First-principles data

compound & system & functional & calculated widest gap in the density of states around E$_{F}$ [eV] & calculated E$_{LUMO}$ − E$_{HOMO}$ [eV] \\
\hline
MnCa$_{2}$Br$_{6}$ & point defect V$_\text{Ca}$[0] in a sheet, simulation box of 27 atoms & DFT (r2SCAN) & 1.605 & 0.492 \\